Computed values

amorphous HfO2, Ag at the Hf position (Ag(Hf)), mean across sites
functional: HSE
remark: this method missed its lab check; a learned potential made the glass
vertical trap level above the valence band edge for q = 0 → -1: 2.93 eV
Ec − E_vert(0→-1): 2.69 eV
vertical trap level above the valence band edge for q = -1 → -2: 3.05 eV
Ec − E_vert(-1→-2): 2.57 eV
vertical trap level above the valence band edge for q = -2 → -1: 0.71 eV
Ec − E_vert(-2→-1): 4.91 eV

amorphous Si2N2O, Sb on Si's site, mean over sites
functional: HSE
remark: this method missed its lab check in oxides; a learned potential made the glass
vertical trap level above the valence band edge for q = -1 → 0: 0.71 eV
Ec − E_vert(-1→0): 3.96 eV